DFT results

When a neutral cobalt antisite on the zinc site (Co_Zn) in TiRhCoZn in F-43m, cubic (supercell size: 32 atoms, reference: pure elements) is calculated with PBEsol, the formation energy E_f is 1.58 eV. When a neutral missing tin atom (v_Sn) in Sc4Sn3 in I-43d, cubic (supercell of 28 atoms, under tin-rich conditions) is calculated with PBEsol, the formation energy E_f is 3.18 eV. We ran OFR2 on a neutral Sr interstitial in SrCu in Pnma (32-atom cell, Sr-rich) (remark: doubtful: it includes the strain energy of another functional's geometry) and found that its formation energy E_f is 1.88 eV. When a neutral missing strontium atom (v_Sr) in SrAg2SeTe in P3m1, trigonal (supercell size: 30 atoms, reference: pure elements) is calculated with HSE06 (remark: doubtful: it includes the strain energy of another functional's geometry), the formation energy E_f is 5.47 eV. We ran r²SCAN+rVV10 on a neutral Sb vacancy in Ga6P5Sb in P3m1 (48-atom cell, from the pure elements) (remark: doubtful) and found that its formation energy E_f is 1.68 eV. When a neutral aluminum antisite on the gold site (Al_Au) in AuAlS2 in P2/c, monoclinic (supercell size: 32 atoms, reference: pure elements) is calculated with r2SCAN, the formation energy E_f is 0.65 eV. When a neutral missing selenium atom (v_Se) (site 4 of 6) in ordered Mg0.5Zn0.5Se in P3m1, trigonal (supercell size: 36 atoms, reference: pure elements) is calculated with r2SCAN, the formation energy E_f is 4.38 eV. We ran r2SCAN on a neutral Li interstitial in In5AlSb6 in P3m1 (36-atom cell, from the pure elements) (remark: doubtful) and found that its formation energy E_f is -0.11 eV. We ran PBEsol on a neutral missing germanium atom (v_Ge) (next to 3 Hf and 6 Ti) in HfTiGe in P31m, trigonal (supercell size: 27 atoms, reference: pure elements) and found that its formation energy E_f is 3.69 eV. We ran PBEsol on a neutral missing oxygen atom (v_O) in CaLa2O4 in Fd-3m, cubic (supercell size: 28 atoms, reference: pure elements) and found that its formation energy E_f is 6.43 eV. We ran HSE06 on a neutral missing indium atom (v_In) in Nb4InGaC2 in P-6m2, hexagonal (supercell size: 32 atoms, reference: pure elements) (remark: doubtful: it includes the strain energy of another functional's geometry) and found that its formation energy E_f is 2.36 eV. We ran PBEsol on a neutral missing phosphorus atom (v_P) (site 2 of 2) in In6NP2As3 in P1, triclinic (supercell size: 24 atoms, reference: pure elements) and found that its formation energy E_f is 2.00 eV. We ran HSE06 on a neutral yttrium antisite on the aluminum site (Y_Al) in Y3CuGa2Al3 in P31m, trigonal (supercell size: 27 atoms, reference: pure elements) (remark: doubtful: it includes the strain energy of another functional's geometry) and found that its formation energy E_f is 1.74 eV. We ran r²SCAN+SOC on a neutral copper antisite on the palladium site (Cu_Pd) in Pd2CuIn4 in R-3m, rhombohedral (supercell size: 28 atoms, reference: pure elements) (remark: doubtful: it includes the strain energy of another functional's geometry) and found that its formation energy E_f is 1.04 eV. When a neutral missing selenium atom (v_Se) in LiCd2AlSe4 in I-4, tetragonal (supercell size: 40 atoms, reference: pure elements) is calculated with PBEsol, the formation energy E_f is 2.99 eV. We ran LDA on a neutral missing tantalum atom (v_Ta) in a sheet of TaOI2 (supercell size: 32 atoms, reference: pure elements) (remark: doubtful: it includes the strain energy of another functional's geometry) and found that its formation energy E_f is 5.91 eV. We ran PET-OMat-S (machine-learned potential) on a neutral interstitial krypton atom (Kr_i) in ordered Ba0.5Ca0.5 in R-3m, rhombohedral (supercell of 32 atoms, under calcium-rich conditions) and found that its formation energy E_f is -0.29 eV. When a neutral lanthanum antisite on the magnesium site (La_Mg) in SrMgLaIn in F-43m, cubic (supercell size: 32 atoms, reference: pure elements) is calculated with MACE-MPA-0 (machine-learned potential), the formation energy E_f is 0.89 eV. We ran r2SCAN on a neutral In-on-Ba antisite in BaCu2InS4 in I-42m (32-atom cell, from the pure elements) and found that its formation energy E_f is 4.51 eV. We ran PBEsol on a neutral silver antisite on the magnesium site (Ag_Mg) in MgAgZn2Se4 in I-42m, tetragonal (supercell size: 32 atoms, reference: pure elements) and found that its formation energy E_f is 2.43 eV. We ran LDA on a neutral aluminum antisite on the molybdenum site (Al_Mo) in TiNbMoAl5 in P4/mmm, tetragonal (supercell size: 32 atoms, reference: pure elements) (remark: doubtful: it includes the strain energy of another functional's geometry) and found that its formation energy E_f is -0.90 eV. We ran MS0 on a neutral Ga interstitial in ScInGaN3 in Cm (36-atom cell, from the pure elements) (remark: doubtful: it includes the strain energy of another functional's geometry) and found that its formation energy E_f is 4.57 eV. When a neutral Se vacancy in YInSe3 in R-3 (30-atom cell, from the pure elements) is calculated with r²SCAN+D3(BJ), the formation energy E_f is 2.59 eV. We ran r²SCAN+SOC on a neutral missing gold atom (v_Au) in Ta3Au2 in I4/mmm, tetragonal (supercell of 25 atoms, under tantalum-rich conditions) and found that its formation energy E_f is 1.38 eV. When a neutral Se vacancy (site 5 of 6) in Cd7ZnS2Se6 in Pm (32-atom cell, from the pure elements) is calculated with PBEsol, the formation energy E_f is 2.80 eV. When a neutral interstitial helium atom (He_i) in Y2RhAl8 in P4/mmm, tetragonal (supercell size: 33 atoms, reference: pure elements) is calculated with PBEsol, the formation energy E_f is 1.27 eV. When the neutral tin self-interstitial (Sn_i) in Sn2GeSi9 in P1, triclinic (supercell size: 24 atoms, reference: pure elements) is calculated with r²SCAN-L (remark: doubtful: it includes the strain energy of another functional's geometry), the formation energy E_f is 4.12 eV. We ran r2SCAN on a neutral missing titanium atom (v_Ti) (next to 4 Cu and 8 Ti) in Ti3Cu in P4/mmm, tetragonal (supercell of 32 atoms, under copper-rich conditions) and found that its formation energy E_f is 2.34 eV. When the neutral nitrogen self-interstitial (N_i) in CaGa2SiN4 in I-42m, tetragonal (supercell size: 32 atoms, reference: pure elements) is calculated with r²SCAN+rVV10, the formation energy E_f is 3.61 eV. When a neutral missing vanadium atom (Va_V) in VCr3 in P4/mmm, tetragonal (supercell of 32 atoms, under vanadium-rich conditions) is calculated with r²SCAN-L (remark: doubtful: it includes the strain energy of another functional's geometry), the formation energy E_f is 3.90 eV. We ran PBEsol on a neutral missing phosphorus atom (v_P) (next to 2 Al and 2 In) in In3Al2NP4 in Cm, monoclinic (supercell size: 30 atoms, reference: pure elements) and found that its formation energy E_f is 2.69 eV. We ran PET-MAD-S 1.6 (machine-learned potential) on a neutral Hf vacancy (site 1 of 4) in Hf4S3Se3Te2 in P3m1 (36-atom cell, from the pure elements) (remark: doubtful: it includes the strain energy of another functional's geometry) and found that its formation energy E_f is 8.31 eV.